First-principles data

r²SCAN gives Mg3Ta6O11 [P-3m1] (at 300 K) a phonon frequency at which cumulative κ_lat reaches 50% of the total of 56 cm⁻¹ and a phonon frequency at which cumulative κ_lat reaches 90% of the total of 120 cm⁻¹.

r2SCAN+U predicts that AgCrO2 (silver chromite) [P2/c] (at 300 K) has a phonon frequency at which cumulative κ_lat reaches 50% of the total of 120 cm⁻¹ and a phonon frequency at which cumulative κ_lat reaches 90% of the total of 285 cm⁻¹.